DFT results

Compound	System	Functional	Height of H above the clean surface's top atoms [Å]	Displacement of H from the lattice site [Å]	Distance from H to the nearest Ni [Å]	Bader charge of H [e]	Change in the slab's magnetic moment [μB]	Largest displacement of a host atom [Å]
H in place of one Ni atom 2.0 Å below the ferromagnetic Ni(111) surface	H sits at the side of the vacancy, whose formation is included	rev-vdW-DF2	-0.84	1.15	1.65	-0.14	-1.0	0.04